DFT results

[LAK on r²SCAN geometries] amorphous InGaZnO4 of low density (4.75 g/cm³), O atom (bonded to 1 In, 1 Ga and 2 Zn; 2.98 Å from the defect) at an O vacancy holding one H (charge +1; as H on metal; the missing O was bonded to 1 In, 1 Ga and 2 Zn; nearest metals Zn at 1.7 Å, Zn at 1.9 Å, Ga at 2.2 Å, In at 2.5 Å and Zn at 3.1 Å) (remark: such values missed their lab check; a learned potential made the glass): quadrupole coupling C_Q of ¹⁷O = 2.90 MHz